Simulation summary

Compound; Symmetry; System; lab value; Method; Remark; Result
GeSi3; Cm; +1% uniaxial strain along [100]; -; GFN1-xTB (tight binding); -; average electron effective mass 0.37 m₀
In3P2As; P3m1; -; -; LDA; -; atomic volume 26 Å³ per atom
Cs2PdF6; Fm-3m; ε_[111] = +2%, uniaxial; unstrained Cs2PdF6 (cubic, Fm-3m): a = 9 Å (X-ray powder diffraction); r2SCAN; -; "lattice parameter a 9.009 Å; D_calc 4.418 g/cm³; average nearest-neighbor distance 2.203 Å; distance from palladium to the closest atom in its first coordination shell 1.925 Å; longest Pd–X distance (X = first-shell neighbor) 1.925 Å; mean transverse normal strain -0.592 %"
ZnHfO3; R3c; -; -; PET-MAD-S 1.6 (machine-learned potential); -; "G_VRH 82.11 GPa; Young's modulus (Voigt–Reuss–Hill average) 213.7 GPa; c11 315.5 GPa; c12 146.8 GPa; c13 116.2 GPa; c33 243.2 GPa"
CuZn; R-3m; biaxial ε∥ = +2.25%, (0001) plane; -; PBE; -; "density of states within about 0.2 eV of the Fermi energy 0.280 states/eV per atom; average in-plane stress (tensile positive) 5.143 GPa"
Hf4S7Se; R3m; -; -; HSE06; -; calculated bandgap 1.1 eV
Zr5Al2C3; R-3m; -; -; PBEsol; -; "D_calc 5.605 g/cm³; average nearest-neighbor distance 2.424 Å; lattice parameter a 3.301 Å; lattice constant c 51.44 Å; mean distance between the Zr site and its first-shell neighbors 2.296 Å"
HgZnSe2; P6_3mc; -; -; SevenNet-l3i5+D3(BJ) (machine-learned potential); without LO-TO splitting; maximum zone-center phonon frequency (no LO-TO splitting) 208 cm^-1
In2Ga2Se3Te; P3m1; -2.4% biaxial strain in (0001), no Poisson relaxation; -; PET-MAD-S 1.6+D3(BJ) (machine-learned potential); -; "strain energy per atom 10.60 meV per atom; average in-plane stress (tensile positive) -2.625 GPa"
InAlAsBi; P3m1; -; -; PBE+D3; -; "density of states within about 0.2 eV of the Fermi energy 0.151 states/eV per atom; average vF 3.246 10⁵ m/s"
half-Heusler GdPtBi; -; -; -; CHGNet 0.3.0 (machine-learned potential); -; lowest optical-branch frequency at the BZ center (negative for an imaginary mode) 71.41 cm^-1
Sr2HfRuO6; I4/m; -; -; HSEsol; -; calculated bandgap 0.0 eV
51R-SiC; R3m; +0.5% biaxial strain in the (0001) plane; unstrained SiC (3C, F-43m): smallest direct gap = 5.8 eV (X5v-X1c critical point transition, assigned with band calculation, reflectivity); r2SCAN; -; calculated lowest direct bandgap 3.527 eV
MnFeCr4S8; F-43m; ε_[110] = -2%, uniaxial; -; PBEsol; not the ground state; "D_calc 3.980 g/cm³; average nearest-neighbor distance 2.315 Å; distance from manganese to the closest atom in its first coordination shell 2.307 Å; longest Mn–X distance (X = first-shell neighbor) 2.314 Å; mean transverse normal strain 0.644 %"
LaLuY2O6; Pm; ε_[010] = -1%, uniaxial; -; r2SCAN; -; atomic volume 14 Å³ per atom
AgBS2; I-42d; -; -; PBEsol; -; average electron effective mass 0.37 m₀